Crystal; Space group; lab value; Functional; Remark; Calculated band gap [eV]
C14H22; #14; -; DFT-HSE06; -; 5.4
TiAl2Cl8; #14; -; DFT-HSE06; -; 3.2
BaMnPF; P4/nmm; -; GW (G0W0 from r2SCAN); -; 1.8
CuMg14AlO16; P4/mmm; -; DFT-HSE06; -; 2.4
C22H28MnN6O10S2; P-1; -; r2SCAN+rVV10; -; 1.0
Pd2Co; #71; -; DFT-r2SCAN; -; 0.0
NdPuSbI2; P3m1; -; DFT-HSE06; 4f levels left out; 0.0
Sn2InLa3; #62; -; DFT-r2SCAN; -; 0.0
NbFr2Br4Cl2; #139; -; DFT-HSE06; -; 1.6
ScK3Si2O7; #194; -; DFT-HSE06; -; 5.2
YLiI3; #11; -; r2SCAN+rVV10; -; 0.5
Cs2PoCl6; #225; -; r2SCAN+rVV10; -; 3.5
V2Ba2RbF11; #139; -; DFT-HSE06; -; 3.6
NbLiO3; #14; NbLiO3 (R3c): optical gap 3.8 eV (single crystal, approximate, absorption edge at 330 nm); DFT-HSE06; -; 4.9
CuNi2W; #123; -; DFT-r2SCAN; -; 0.0
MgAg2Li2F6; #12; -; DFT-HSE06; -; 4.1
Cu2SnTe3; Cc; -; DFT-HSE06; -; 0.3
AgNaC2; #123; -; DFT-HSE06; -; 1.9
Gd2Si4CN6; #14; -; DFT-HSE06; -; 4.2
ZnTaHf2; #123; -; DFT-r2SCAN; -; 0.0
Fe2P5O16; P2/c; -; DFT-HSE06; -; 0.3
NaPSe4; #40; -; DFT-HSE06; -; 0.8
Al5PtCa; #123; -; DFT-r2SCAN; -; 0.0
Fe3P6O20; #20; -; DFT-HSE06; -; 1.1
VMnMg2O6; #1; -; DFT-HSE06; -; 1.8
Ni5NbP6O24; #146; -; DFT-HSE06; -; 1.1
MoBa3O6; #14; -; DFT-HSE06; -; 3.5
NbMgTeO6; #163; -; DFT-r2SCAN; -; 0.0
ZnMgCs2As2; #72; -; DFT-HSE06; -; 1.3
Fe2NaBr8; #2; -; DFT-HSE06; -; 1.5
ReTl2KF8; #10; -; DFT-r2SCAN; -; 0.5
Pt4PdMgAs; #123; -; DFT-r2SCAN; -; 0.0